We ran HSE06 hybrid DFT on an Au atom occupying a Pt lattice site (Au_Pt) (6-fold site) in cubic PuPt5 (F-43m, no. 216) (sublattice concentration 1/20) (remark: not the ground state; doubtful) and found that its net spin moment of the cell is 16.9 μB. When a Se atom occupying a S lattice site (Se_S) (5-fold site) in orthorhombic MnSbS2Cl (Pnma, no. 62) (sublattice concentration 1/16) is calculated with r2SCAN+rVV10 (remark: not the ground state), the net spin moment of the cell is 40 μB and the largest spin moment on one atom is 4.495 μB. When a neutral H interstitial in Pd2Ni (I4/mmm) (27-atom cell) is calculated with r2SCAN+rVV10, the net spin moment of the cell is 14.5 μB. We ran r2SCAN meta-GGA on a Sb atom occupying a Sn lattice site (Sb_Sn) in tetragonal perovskite SnTiO3 (P4mm, no. 99) (sublattice concentration 1/8) (remark: doubtful) and found that its net spin moment of the cell is 1 μB. We ran EV93 on an As atom occupying a Se lattice site (As_Se) (site 2 of 5) in monoclinic Cd7ZnSe5Te3 (Pm, no. 6) (sublattice concentration 1/10) (remark: doubtful) and found that its net spin moment of the cell is 0.360 μB and its largest spin moment on one atom is 0.091 μB. We ran DFT (PBEsol) on a Ni atom occupying a Nb lattice site (Ni_Nb) in B-diniobium pentoxide (sublattice concentration 1/8) and found that its net spin moment of the cell is 1 μB and its largest spin moment on one atom is 0.632 μB. We ran MS0 on a Sc atom occupying a Sr lattice site (Sc_Sr) in orthorhombic SrH4N2 (Fddd, no. 70) (sublattice concentration 1/4) (remark: doubtful) and found that its net spin moment of the cell is 0.333 μB and its largest spin moment on one atom is 0.011 μB. When Ti substituting for Sc (site 2 of 2) in YScO3 (R3) (1 in 8) is calculated with WC, the net spin moment of the cell is 1 μB and the largest spin moment on one atom is 0.747 μB.